DFT results

HSE gives wurtzite Al0.67Sc0.33N co-doped with Hf on 2.08% of cation sites and C on 2.08% of anion sites (zero external stress, random alloy modelled by one Al31Sc16HfCN47 SQS) (remark: the same calculation in r2SCAN+rVV10 missed its lab check) an ε∞ (E ⊥ c) of 4.86 and a high-frequency relative permittivity ε∞ along c of 5.11. r2SCAN+rVV10 predicts that AlN (wurtzite), Ga content 12.5% and Y content 12.5% of cation sites (zero external stress, random alloy modelled by one Al36Ga6Y6N48 SQS) (remark: this method missed its lab check) has an ε∞ (E ⊥ c) of 4.76 and a high-frequency relative permittivity ε∞ along c of 4.89. LDA predicts that AlN (wurtzite), Mg content 16.7% and Ti content 16.7% of cation sites ((0001)-oriented film at -1% biaxial strain, single Al32Mg8Ti8N48 special quasirandom structure) (remark: the same calculation in r2SCAN+rVV10 missed its lab check) has an ε∞ (E ⊥ c) of 5.33 and a high-frequency relative permittivity ε∞ along c of 5.70. LDA gives AlN (wurtzite), Mg content 8.33% and Si content 8.33% of cation sites ((0001)-oriented film at +1% biaxial strain, single Al40Mg4Si4N48 special quasirandom structure) (remark: the same calculation in r2SCAN+rVV10 missed its lab check) an ε∞ (E ⊥ c) of 4.51 and a high-frequency relative permittivity ε∞ along c of 4.73. HSE predicts that GaN (wurtzite), Ca content 16.7% and Ti content 16.7% of cation sites (zero external stress, random alloy modelled by one Ga32Ca8Ti8N48 SQS) (remark: the same calculation in r2SCAN+rVV10 missed its lab check) has an ε∞ (E ⊥ c) of 5.54 and a high-frequency relative permittivity ε∞ along c of 5.65. LDA predicts that B-doped wurtzite Al0.67Sc0.33N with B on 4.17% of cation sites (zero external stress, random alloy modelled by one Al30Sc16B2N48 SQS) (remark: the same calculation in r2SCAN+rVV10 missed its lab check) has an ε∞ (E ⊥ c) of 5.46 and a high-frequency relative permittivity ε∞ along c of 5.78. GGA-PBEsol predicts that wurtzite GaN with Zn on 8.33% of the cation sites and Zr on 8.33% of the cation sites (stress-free, one quasi-random Ga40Zn4Zr4N48 cell) (remark: the same calculation in r2SCAN+rVV10 missed its lab check) has an ε∞ (E ⊥ c) of 6.28 and a high-frequency relative permittivity ε∞ along c of 6.55. GGA-PBEsol predicts that wurtzite ZnO with Be on 41.7% of the cation sites (stress-free, one quasi-random Zn28Be20O48 cell) (remark: the same calculation in r2SCAN+rVV10 missed its lab check) has an ε∞ (E ⊥ c) of 3.98 and a high-frequency relative permittivity ε∞ along c of 4.09.